Relaxed structures from a DFT study of the step HfCl4 → HfCl3* + Cl* on bare rutile TiO2(110)

They can include metastable forms, forms that only their symmetry keeps from distorting, and reference structures, such as a clean host or a free molecule. Many lattices were held, and may come from another functional. Learned potentials proposed many of the starting structures, and made any amorphous part.

A slab (4 Cl, 12 H, 1 Hf, 78 O and 36 Ti atoms), relaxed in r2SCAN+rVV10 with the first 54 atoms held:
131
Lattice="10.9719 0 0 3.3121 10.4601 0 0 0 23" pbc="T T F"
H 0.693 0.504 4.75
H 3.074 2.247 4.75
H 5.455 3.991 4.75
H 7.835 5.734 4.75
H 10.216 7.477 4.75
H 12.597 9.221 4.75
O 2.484 1.582 5.141
O 4.865 3.325 5.141
O 7.245 5.068 5.141
O 9.626 6.812 5.141
O 12.007 8.555 5.141
O 3.415 10.298 5.141
H 6.201 1.511 5.183
H 8.581 3.255 5.183
H 10.962 4.998 5.183
H 2.371 6.741 5.183
H 4.751 8.485 5.183
H 7.132 10.228 5.183
O 6.676 0.872 5.751
O 9.057 2.615 5.751
O 11.438 4.358 5.751
O 2.846 6.102 5.751
O 5.227 7.845 5.751
O 7.608 9.588 5.751
Ti 0 0 7.02
Ti 5.486 0 7.02
O 9.032 0.152 7.02
O 4.321 1.591 7.02
Ti 2.381 1.743 7.02
Ti 7.867 1.743 7.02
O 11.413 1.895 7.02
O 6.701 3.335 7.02
Ti 4.761 3.487 7.02
Ti 10.247 3.487 7.02
O 2.822 3.639 7.02
O 9.082 5.078 7.02
Ti 1.656 5.23 7.02
Ti 7.142 5.23 7.02
O 5.202 5.382 7.02
O 11.463 6.821 7.02
Ti 4.037 6.973 7.02
Ti 9.523 6.973 7.02
O 7.583 7.125 7.02
O 2.871 8.565 7.02
Ti 6.417 8.717 7.02
Ti 11.903 8.717 7.02
O 9.964 8.869 7.02
O 5.252 10.308 7.02
O 6.676 0.872 8.288
O 9.057 2.615 8.288
O 11.438 4.358 8.288
O 2.846 6.102 8.288
O 5.227 7.845 8.288
O 7.608 9.588 8.288
O 4.781 3.478 9.047
O 9.527 6.955 9.041
O 11.938 8.719 9.041
O 2.391 1.721 9.061
O 7.165 5.225 9.053
O 3.343 10.453 9.071
Ti 10.695 7.844 10.135
Ti 3.609 2.606 10.173
Ti 13.156 9.578 10.236
O 8.642 0.702 10.286
Ti 1.218 0.879 10.314
O 4.747 1.027 10.313
O 11.018 2.444 10.282
Ti 9.057 2.577 10.286
O 7.136 2.762 10.287
O 2.422 4.187 10.285
Ti 6.012 4.405 10.3
Ti 11.458 4.372 10.286
O 9.513 4.508 10.303
O 4.79 5.927 10.305
Ti 8.288 6.047 10.331
O 11.878 6.246 10.275
O 7.187 7.684 10.306
O 3.289 7.998 10.316
O 9.576 9.424 10.289
O 5.675 9.741 10.329
Ti 6.685 0.87 10.437
Ti 2.856 6.086 10.439
Ti 5.248 7.838 10.427
Ti 7.618 9.576 10.421
O 2.39 1.744 11.622
O 4.791 3.465 11.565
O 7.149 5.226 11.581
O 9.552 6.991 11.57
O 11.91 8.679 11.567
O 3.319 10.457 11.627
O 9.052 2.586 12.233
O 11.472 4.367 12.237
O 6.713 0.879 12.292
O 2.817 6.083 12.294
O 5.229 7.816 12.28
O 7.65 9.579 12.281
Ti 4.806 3.468 13.344
Ti 10.169 3.597 13.291
Ti 11.916 8.687 13.344
Ti 9.521 6.994 13.352
Ti 2.436 1.741 13.48
Ti 3.332 10.409 13.502
O 9.028 0.086 13.593
O 2.891 3.632 13.591
O 9.089 5.105 13.59
O 5.246 10.324 13.637
O 4.348 1.624 13.659
O 11.438 1.869 13.715
O 6.718 3.344 13.674
O 5.223 5.325 13.677
O 11.429 6.813 13.713
Ti 4.069 6.972 13.747
O 7.643 7.103 13.677
O 2.842 8.555 13.665
Ti 6.435 8.711 13.741
O 10.009 8.823 13.694
Ti 7.867 1.686 13.754
Ti 1.708 5.232 13.764
Ti 8.803 10.432 13.752
Ti 7.118 5.231 13.892
O 6.72 0.862 14.828
O 9.233 2.589 14.802
O 11.416 4.189 14.811
O 2.854 6.066 14.828
O 5.24 7.833 14.808
O 7.616 9.593 14.815
Hf 10.966 2.516 15.879
Cl 10.724 0.042 16.063
Cl 2.419 2 16.066
Cl 7.233 5.209 16.094
Cl 10.404 3.277 17.993

A slab (4 Cl, 12 H, 1 Hf, 78 O and 36 Ti atoms), relaxed in rev-vdW-DF2 with the first 54 atoms held:
131
Lattice="10.9719 0 0 3.3121 10.4601 0 0 0 23" pbc="T T F"
H 0.693 0.504 4.75
H 3.074 2.247 4.75
H 5.455 3.991 4.75
H 7.835 5.734 4.75
H 10.216 7.477 4.75
H 12.597 9.221 4.75
O 2.484 1.582 5.141
O 4.865 3.325 5.141
O 7.245 5.068 5.141
O 9.626 6.812 5.141
O 12.007 8.555 5.141
O 3.415 10.298 5.141
H 6.201 1.511 5.183
H 8.581 3.255 5.183
H 10.962 4.998 5.183
H 2.371 6.741 5.183
H 4.751 8.485 5.183
H 7.132 10.228 5.183
O 6.676 0.872 5.751
O 9.057 2.615 5.751
O 11.438 4.358 5.751
O 2.846 6.102 5.751
O 5.227 7.845 5.751
O 7.608 9.588 5.751
Ti 0 0 7.02
Ti 5.486 0 7.02
O 9.032 0.152 7.02
O 4.321 1.591 7.02
Ti 2.381 1.743 7.02
Ti 7.867 1.743 7.02
O 11.413 1.895 7.02
O 6.701 3.335 7.02
Ti 4.761 3.487 7.02
Ti 10.247 3.487 7.02
O 2.822 3.639 7.02
O 9.082 5.078 7.02
Ti 1.656 5.23 7.02
Ti 7.142 5.23 7.02
O 5.202 5.382 7.02
O 11.463 6.821 7.02
Ti 4.037 6.973 7.02
Ti 9.523 6.973 7.02
O 7.583 7.125 7.02
O 2.871 8.565 7.02
Ti 6.417 8.717 7.02
Ti 11.903 8.717 7.02
O 9.964 8.869 7.02
O 5.252 10.308 7.02
O 6.676 0.872 8.288
O 9.057 2.615 8.288
O 11.438 4.358 8.288
O 2.846 6.102 8.288
O 5.227 7.845 8.288
O 7.608 9.588 8.288
O 2.391 1.72 9.076
O 4.782 3.478 9.061
O 7.164 5.226 9.063
O 9.528 6.956 9.054
O 11.939 8.719 9.056
O 3.345 10.453 9.087
Ti 3.611 2.61 10.189
Ti 10.694 7.843 10.153
O 8.642 0.702 10.311
Ti 1.222 0.88 10.34
O 4.747 1.027 10.341
O 11.018 2.445 10.304
Ti 9.057 2.58 10.299
O 7.136 2.761 10.308
O 2.422 4.187 10.311
Ti 6.017 4.409 10.324
Ti 11.458 4.373 10.301
O 9.514 4.508 10.318
O 4.788 5.928 10.328
O 11.878 6.247 10.301
O 7.188 7.686 10.327
O 3.29 7.998 10.343
O 9.576 9.424 10.317
Ti 13.157 9.582 10.256
Ti 8.283 6.045 10.355
O 5.674 9.741 10.354
Ti 6.684 0.87 10.479
Ti 2.857 6.088 10.48
Ti 5.248 7.836 10.461
Ti 7.619 9.576 10.456
O 4.792 3.467 11.601
O 7.15 5.225 11.605
O 9.55 6.986 11.606
O 11.909 8.68 11.602
O 2.389 1.745 11.659
O 3.319 10.458 11.663
O 6.71 0.883 12.337
O 9.049 2.59 12.271
O 11.467 4.37 12.274
O 2.822 6.084 12.339
O 5.233 7.813 12.326
O 7.649 9.576 12.327
Ti 10.179 3.582 13.333
Ti 4.81 3.474 13.386
Ti 9.519 6.983 13.394
Ti 11.912 8.688 13.383
Ti 2.437 1.746 13.522
Ti 3.329 10.412 13.545
O 9.024 0.09 13.642
O 2.892 3.638 13.641
O 4.351 1.627 13.713
O 6.723 3.348 13.746
O 9.085 5.097 13.67
O 2.841 8.554 13.717
O 10.004 8.821 13.747
O 5.246 10.326 13.69
Ti 7.869 1.692 13.815
O 11.432 1.879 13.762
Ti 1.701 5.233 13.825
O 5.228 5.329 13.751
O 11.428 6.81 13.761
Ti 4.069 6.972 13.807
O 7.639 7.098 13.753
Ti 6.433 8.712 13.799
Ti 8.805 10.43 13.813
Ti 7.125 5.23 14.017
O 6.72 0.86 14.899
O 9.229 2.584 14.869
O 11.422 4.195 14.877
O 2.852 6.069 14.9
O 5.235 7.84 14.881
O 7.613 9.595 14.886
Hf 10.969 2.517 15.953
Cl 10.726 0.038 16.12
Cl 2.425 1.999 16.124
Cl 7.22 5.205 16.218
Cl 10.394 3.283 18.071

A slab (4 Cl, 12 H, 1 Hf, 78 O and 36 Ti atoms), relaxed in PBEsol with the first 54 atoms held:
131
Lattice="10.9719 0 0 3.3121 10.4601 0 0 0 23" pbc="T T F"
H 0.693 0.504 4.75
H 3.074 2.247 4.75
H 5.455 3.991 4.75
H 7.835 5.734 4.75
H 10.216 7.477 4.75
H 12.597 9.221 4.75
O 2.484 1.582 5.141
O 4.865 3.325 5.141
O 7.245 5.068 5.141
O 9.626 6.812 5.141
O 12.007 8.555 5.141
O 3.415 10.298 5.141
H 6.201 1.511 5.183
H 8.581 3.255 5.183
H 10.962 4.998 5.183
H 2.371 6.741 5.183
H 4.751 8.485 5.183
H 7.132 10.228 5.183
O 6.676 0.872 5.751
O 9.057 2.615 5.751
O 11.438 4.358 5.751
O 2.846 6.102 5.751
O 5.227 7.845 5.751
O 7.608 9.588 5.751
Ti 0 0 7.02
Ti 5.486 0 7.02
O 9.032 0.152 7.02
O 4.321 1.591 7.02
Ti 2.381 1.743 7.02
Ti 7.867 1.743 7.02
O 11.413 1.895 7.02
O 6.701 3.335 7.02
Ti 4.761 3.487 7.02
Ti 10.247 3.487 7.02
O 2.822 3.639 7.02
O 9.082 5.078 7.02
Ti 1.656 5.23 7.02
Ti 7.142 5.23 7.02
O 5.202 5.382 7.02
O 11.463 6.821 7.02
Ti 4.037 6.973 7.02
Ti 9.523 6.973 7.02
O 7.583 7.125 7.02
O 2.871 8.565 7.02
Ti 6.417 8.717 7.02
Ti 11.903 8.717 7.02
O 9.964 8.869 7.02
O 5.252 10.308 7.02
O 6.676 0.872 8.288
O 9.057 2.615 8.288
O 11.438 4.358 8.288
O 2.846 6.102 8.288
O 5.227 7.845 8.288
O 7.608 9.588 8.288
O 9.527 6.955 9.043
O 11.941 8.721 9.044
O 2.391 1.719 9.066
O 4.783 3.479 9.05
O 7.166 5.226 9.055
O 3.347 10.454 9.076
Ti 10.695 7.847 10.132
Ti 3.61 2.606 10.172
Ti 13.163 9.579 10.238
O 8.643 0.704 10.29
Ti 1.219 0.883 10.324
O 4.749 1.027 10.315
O 11.018 2.446 10.288
Ti 9.057 2.576 10.289
O 7.138 2.761 10.29
O 2.422 4.188 10.289
Ti 6.014 4.409 10.303
Ti 11.458 4.375 10.29
O 9.515 4.509 10.306
O 4.79 5.928 10.307
Ti 8.287 6.044 10.335
O 11.879 6.245 10.278
O 7.188 7.686 10.308
O 3.291 7.996 10.319
O 9.577 9.425 10.292
O 5.676 9.739 10.333
Ti 6.685 0.871 10.443
Ti 2.858 6.085 10.444
Ti 5.25 7.839 10.431
Ti 7.618 9.576 10.425
O 2.393 1.744 11.627
O 4.793 3.463 11.57
O 7.149 5.226 11.58
O 9.553 6.991 11.571
O 11.912 8.68 11.569
O 3.32 10.456 11.633
O 9.047 2.59 12.241
O 11.472 4.371 12.243
O 6.715 0.884 12.297
O 2.818 6.082 12.298
O 5.23 7.814 12.285
O 7.652 9.581 12.286
Ti 4.81 3.466 13.349
Ti 10.166 3.603 13.296
Ti 11.918 8.686 13.344
Ti 9.522 6.994 13.353
Ti 2.437 1.745 13.489
Ti 3.333 10.411 13.512
O 9.026 0.084 13.605
O 2.897 3.635 13.603
O 9.087 5.107 13.613
O 5.247 10.326 13.649
O 4.349 1.625 13.675
O 11.439 1.87 13.715
O 6.721 3.349 13.697
O 5.222 5.324 13.694
O 11.429 6.813 13.717
O 7.646 7.103 13.693
O 2.841 8.556 13.679
Ti 6.436 8.711 13.744
O 10.011 8.822 13.702
Ti 7.87 1.687 13.758
Ti 1.708 5.233 13.765
Ti 4.069 6.974 13.75
Ti 8.806 10.43 13.755
Ti 7.113 5.237 13.923
O 6.719 0.86 14.83
O 9.236 2.585 14.806
O 11.423 4.19 14.812
O 2.854 6.071 14.831
O 5.242 7.834 14.812
O 7.618 9.591 14.818
Hf 10.974 2.512 15.873
Cl 10.736 0.047 16.052
Cl 2.415 1.99 16.055
Cl 7.219 5.222 16.115
Cl 10.444 3.242 18.005
